Crystal & Case & Functional & Remark & Result \\
\hline
gaseous Al(SiH3)Cl & name: chloro(silyl)aluminium & CCSD(T)//ωB97X-D3(BJ) & not checked against measurements & ionization energy without geometry relaxation 7.62 eV; adiabatic ionization potential 6.79 eV; electron affinity at the fixed neutral geometry 1.46 eV; adiabatic EA 1.92 eV; anion vertical detachment energy 2.29 eV \\
gaseous TaMeCl2 & name: dichloro(methyl)tantalum & r²SCAN-D4//ωB97X-D3(BJ) & not checked against measurements; a ground state's spin is unsure & ionization energy without geometry relaxation 7.40 eV; adiabatic ionization potential 7.02 eV; electron affinity at the fixed neutral geometry 0.89 eV; adiabatic EA 0.99 eV; anion vertical detachment energy 1.18 eV \\
gaseous GaH(PH3) & name: hydrido(phosphine)gallium & ωB97M-V//ωB97X-D3(BJ) & not checked against measurements & ionization energy without geometry relaxation 7.80 eV; adiabatic ionization potential 7.37 eV; electron affinity at the fixed neutral geometry 0.00 eV; adiabatic EA 0.08 eV; anion vertical detachment energy 0.21 eV \\
gaseous MoCl3(PMe3) & name: trichloro(trimethylphosphine)molybdenum & PBE0-D3(BJ)//ωB97X-D3(BJ) & not checked against measurements; a ground state's spin is unsure & ionization energy without geometry relaxation 7.05 eV; adiabatic ionization potential 6.49 eV; electron affinity at the fixed neutral geometry 1.05 eV; adiabatic EA 2.11 eV \\